Computed values

Calculations on an O atom (bonded to 2 In, 1 Ga and 1 Zn; 2.84 Å from the defect) at interstitial H (charge -1; as H on metal; nearest metals Ga at 1.6 Å, In at 2.0 Å, Ga at 2.9 Å, Ga at 3.1 Å and Ga at 3.1 Å) in low-density a-InGaZnO₄ (ρ = 5.24 g/cm³) with r²SCAN (remark: such values missed their lab check; a learned potential made the glass; usually not the lowest form at this charge) yield an electric quadrupole coupling constant C_Q of the O-17 nucleus of 2.18 MHz and an electric-field-gradient (EFG) asymmetry η of 0.65.